| Crystal | System | Method | Remark | Ground-state IAO charge of O [e] |
|---|---|---|---|---|
| non-crystalline Al<sub>2</sub>O<sub>3</sub> on the (-201) plane of beta-phase Ga<sub>2</sub>O<sub>3</sub> | O atom (bonded to 2 Al at 1.76 to 1.78 Å with an angle of 127°; 4.8 Å from the defect's centre; 1.0 Å into the amorphous Al2O3 from the interface) at an O vacancy (charge 0; 1.0 Å into the amorphous Al2O3 from the interface) in a stack | DFT-HSE06 | one small model of the interface; the glass has partly ordered | -0.90 |